Simulation summary

compound	symmetry	system	theory	DOS within ~0.4 eV of E<sub>F</sub> [states/eV per atom]
Zr<sub>3</sub>SSe<sub>3</sub>Te<sub>2</sub>	Cm, No. 8	-	optB88-vdW	0.182
Zr<sub>4</sub>HfSe<sub>7</sub>Te<sub>3</sub>	P3m1, No. 156	Se-site Br (Br<sub>Se</sub>) (site 7 of 7), 1 in every 21 substituted	HSE12s	0.217